DFT results

formula  space group  system  functional  remark  result  experiment
1T-silicon ditelluride  -  +2% uniaxial deformation along [11-20], cell otherwise fixed  r2SCAN+D3(BJ)  -  lowest optical phonon at the zone centre (negative if imaginary) 78.79 cm⁻¹  -
ZrWGe2Si2  C2/m, #12  -  PBEsol  -  density of states within about 0.2 eV of the Fermi level 0.300 states/eV per atom; shear modulus (Hill average) 118.5 GPa; Young's modulus (Hill average) 282.9 GPa; Drude plasma energy (mean over directions) 4.973 eV; resistivity times mean free path, ρλ (mean over directions) 14.85 10⁻¹⁶ Ω m²; Poisson's ratio (Hill average) 0.194  -
GaAl3P2As2  Pmm2, #25  external pressure of 3 GPa  PET-MAD-S 1.6 (machine-learned potential)  -  volume 21 Å³ per atom  -
B2Al3P3Sb2  R3m, #160  -  r2SCAN  -  lowest optical phonon at the zone centre (negative if imaginary) 46.99 cm⁻¹  -
LaY3Ag4Te8  P1, #1  -  HISS  -  hole mass (harmonic mean over directions) 0.415 m_e; energy of mixing from YAgTe2 and LaAgTe2 in the P212121 structure 3.521 meV/atom  -
Sr3Ti2SnO9  P-3m1, #164  -3.6% uniaxial deformation along [11-20], cell otherwise fixed  r2SCAN  -  calculated smallest direct gap 3.198 eV  -
ordered BaTe0.75S0.25  Pm-3m, #221  -  GW (G0W0 from HSE06)  -  calculated band gap 3.1 eV  -
RaIn2Br6  R3, #146  -  rVV10  -  calculated smallest direct gap 2.110 eV  -
ordered In0.8Al0.2N  R3m, #160  under uniaxial strain of -3% in the [1-100] direction  PBEsol  -  energy relative to the unstrained cell 6.318 meV/atom; uniaxial stress, positive in tension -4.506 GPa  -
ZnIr2S4  Fd-3m  on the lattice of ZnIr2Se4  SCAN0  -  calculated band gap 2.8 eV  -
chalcopyrite zinc tin arsenide  -  -  r2SCAN  -  lattice constant a 5.864 Å; lattice constant c 11.77 Å; density 5.481 g/cm³; mean distance to the nearest neighbour 2.505 Å; shortest distance from Sn to another atom 2.623 Å  a = 5.852, c = 11.705 Å (tetragonal), density 5.53 g/cm³ (chalcopyrite, pycnometric)
Ge6SiC  P3m1, #156  (0001)-plane biaxial strain: -0.75%  HISS  -  density of states within about 0.2 eV of the Fermi level 0.042 states/eV per atom; energy relative to the unstrained cell 1.511 meV/atom; mean in-plane stress, positive in tension -1.709 GPa  -
TaPt  Cmcm, #63  -  EAM (force field)  -  volume 17 Å³ per atom  -
rock salt zirconium nitride  -  (110)-plane biaxial strain: -0.8%  OFR2  -  density of states within about 0.2 eV of the Fermi level 0.328 states/eV per atom; mean Fermi velocity 10.20 10⁵ m/s; energy relative to the unstrained cell 2.343 meV/atom; mean in-plane stress, positive in tension -3.961 GPa  -
Rb2CaPbO4  P2/m, #10  -  PBEsol  -  transverse speed of sound in a polycrystal 2.601 km/s; elastic Debye temperature 337.6 K  -
Sc4PAsBi2  P2/m, #10  external pressure of 1.5 GPa  PBEsol  without LO-TO splitting  top optical phonon 310 cm⁻¹  -